Calculated properties

Ba₄Th₃PuN₈ (R3̄m) | r2SCAN | avg. Bader vol. (Ba): 24.8 Å³ | avg. Bader vol. (Th): 19.5 Å³ | avg. Bader vol. (Pu): 18.1 Å³ | avg. Bader vol. (N): 16.9 Å³
ScHfIrGa (P4mm) | r2SCAN | avg. Bader vol. (Sc): 10.8 Å³ | avg. Bader vol. (Hf): 13.9 Å³ | avg. Bader vol. (Ir): 24.9 Å³ | avg. Bader vol. (Ga): 21.5 Å³
K₂ThI₆ (P3̄1m) | r2SCAN+rVV10 | avg. Bader vol. (K): 22.7 Å³ | avg. Bader vol. (Th): 23.0 Å³ | avg. Bader vol. (I): 57.1 Å³
C₂H₁₀Ce₂F₁₀N₂ (C2/c) | r2SCAN+rVV10 | avg. Bader vol. (N): 12.6 Å³ | avg. Bader vol. (H): 3.4 Å³ | avg. Bader vol. (Ce): 13.8 Å³ | avg. Bader vol. (C): 7.6 Å³ | avg. Bader vol. (F): 13.5 Å³